DFT results

When Rh2Ca2Sb (C2/c) is calculated with r2SCAN, the elastic constant (C11) is 136 GPa, the elastic constant (C12) is 54.3 GPa, the elastic constant (C13) is 70.1 GPa, the elastic constant (C22) is 104 GPa, the elastic constant (C23) is 54.1 GPa and the elastic constant (C33) is 132 GPa.
We ran r2SCAN+U on WP4O12 (C2/c) and found that its elastic constant (C46) is 0.3 GPa.